* amorphous GeSe, reaction Ge-Ge + H2O → Ge-OH + H-Ge of one molecule with one Ge-Ge bond, at one 2.59 Å bond picked for a low transition state and for a low product, with the attacked Ge bonded to 2 Se and 1 Ge, and the leaving Ge to 3 Se and 1 Ge at angles of 107°, 116° and 122° to the bond, before the molecule comes: r2SCAN+rVV10 (remark: a learned potential made the glass) q_Bader(attacked Ge) 0.52 e, net Bader charge on the departing Ge 0.66 e
* amorphous GeO2, reaction Ge-O + HCl → Ge-Cl + H-O of one molecule with one Ge-O bond, at one 1.74 Å bond picked as typical, with the attacked Ge bonded to 4 O, and the leaving O to 2 Ge at an angle of 126° to the bond, at the transition state: r2SCAN+rVV10 (remark: a learned potential made the glass; the highest of 2 saddles; the attacked bond doesn't fully break) q_Bader(attacked Ge) 2.43 e, net Bader charge on the departing O -1.29 e, AIM charge on the chlorine atom from the reactant molecule -0.62 e, Bader charge on the transferred H atom 0.68 e
* amorphous phase of GeS2, reaction Ge-S + HCl → Ge-Cl + H-S of one molecule with one Ge-S bond, TS structure for a 2.27 Å scissile bond chosen as representative, where the attacked germanium has 4 S ligands and the leaving sulfur binds 2 Ge at 82° to the bond: r2SCAN+rVV10 (remark: a learned potential made the glass; a higher saddle may lie on the way) q_Bader(attacked Ge) 1.40 e, net Bader charge on the departing S -0.37 e, AIM charge on the chlorine atom from the reactant molecule -0.64 e, Bader charge on the transferred H atom 0.13 e